DFT results

PBEsol ΔSCF on r²SCAN+rVV10 geometries run on SiO2(101) (α-cristobalite, single SiOH: 4.9 nm⁻²), C atom (bonded to 3 H and C; one of 6 alike) of intact adsorbed Al(NEt2)3, coverage 0.61 per nm² (remark: its lab check passed, but had no case like this; at best metastable, as a reacted form is lower) finished: C 1s BE (vs. E_vac of the adsorbate-free surface, one-point calibration to experiment) = 289.92 eV
r²SCAN ΔSCF on r²SCAN+rVV10 geometries run on bare monoclinic HfO2(001), C atom (in C4F4; bonded to 2 F and C, and to O of the surface) of reacted hexafluorobutadiene (split into C4F4 (on Hf and O) and 2 × F (on Hf)), coverage 0.95 per nm² (remark: its lab check passed, but had no case like this; the surface is metastable, as it has a lower form; other products may be lower; less sure, as electrons probably drifted into a level that the hole pulls down) finished: C 1s BE (vs. E_vac of the adsorbate-free surface, one-point calibration to experiment) = 296.54 eV
RPBE ΔSCF on r²SCAN+rVV10 geometries run on bare Cu(111) surface, C atom (in C2H5N; bonded to 2 H and N) of the adsorbed product of the step NMe2* → MeN=CH2* + H* (earlier: NMe2 is adsorbed alone), coverage 1.14 per nm² (remark: its lab check passed, but had no case like this; the product may have lower forms) finished: C 1s binding energy (referenced to the Fermi level, calibrated to one measured line) = 284.89 eV
r²SCAN ΔSCF on r²SCAN+rVV10 geometries run on clean monoclinic ZrO2(-111) surface, C atom (bonded to 3 H and C; one of 4 alike) of intact adsorbed SiH2(NEt2)2, coverage 0.75 per nm² (remark: its lab check passed, but had no case like this) finished: C 1s BE (vs. E_vac of the adsorbate-free surface, one-point calibration to experiment) = 289.75 eV
HSE06 ΔSCF on r²SCAN+rVV10 geometries run on unpassivated germanium (100) in the p(2×2) tilted-dimer structure, C atom (bonded to H and 2 C, and to Ge of the surface) of intact adsorbed MgCp2, coverage 0.78 per nm² (remark: its lab check passed, but had no case like this; partly dissociated, with a bond stretched by over 18%) finished: C 1s BE (vs. E_vac of the adsorbate-free surface, one-point calibration to experiment) = 289.28 eV
PBEsol ΔSCF on r²SCAN+rVV10 geometries run on bare α-Al2O3(1-102), C atom (in C5H7O2; bonded to 3 H and C; one of 2 alike) of reacted acetylacetone (enol) (split into C5H7O2 (on Al) and H (on O)), coverage 0.82 per nm² (remark: other products may be lower) finished: C 1s BE (vs. E_vac of the adsorbate-free surface, one-point calibration to experiment) = 290.38 eV
PBEsol ΔSCF on r²SCAN+rVV10 geometries run on β-Si3N4(10-10) with 4.5 NH2 and 4.5 NH per nm², C atom (in C5H7O2, which has no bond to the surface; bonded to O and 2 C; one of 2 alike) of reacted acetylacetone (enol) (split into C5H7O2 (with no bond to the surface) and H (on N)), coverage 0.76 per nm² (remark: its lab check passed, but had no case like this; other products may be lower) finished: C 1s BE (vs. E_vac of the adsorbate-free surface, one-point calibration to experiment) = 290.77 eV
PBEsol ΔSCF on r²SCAN+rVV10 geometries run on bare Ta(110) surface, C atom (in C5H12AlO; bonded to 3 H and Al) of reacted AlMe2(OiPr) (split into C5H12AlO (on Ta) and H (on Ta)), coverage 0.81 per nm² (remark: its lab check passed, but had no case like this; other products may be lower; a charge-transfer final state, so the main line may lie higher) finished: C 1s binding energy (referenced to the Fermi level, calibrated to one measured line) = 283.83 eV